Calculated properties

orthorhombic Mg4Sc4ZnCu (Cmmm) by optB86b-vdW (remark: doubtful: it includes the strain energy of another functional's geometry) => excess enthalpy over a mechanical mixture of I4/mmm Mg2Sc2Cu and I4/mmm Mg2Sc2Zn 8.362 meV/atom